First-principles data

vacuum-separated HfO₂ (011) slab containing 8 cation planes and constructed from the non-centrosymmetric orthorhombic structure (space group Pca2_1), polar axis: c, biaxial strain: -1.5%, adsorbates per 36 Å² cell: 1 OH⁻ (positive face) + 1 H⁺ (negative face) by r2SCAN on r2SCAN+rVV10 geometries (remark: not checked against measurements; sensitive to the arrangement of H) → vacuum level offset ΔE_vac (positive polar face minus negative polar face) 0.97 eV
individual Ru adatom on a one-atom-thick Pd overlayer lattice-matched to its Ru(0001) substrate by r2SCAN+rVV10 (remark: this method missed its lab check on metal adatoms; the added element's arrangement is assumed) → adsorption energy relative to the free atom (negative = bound) -3.563 eV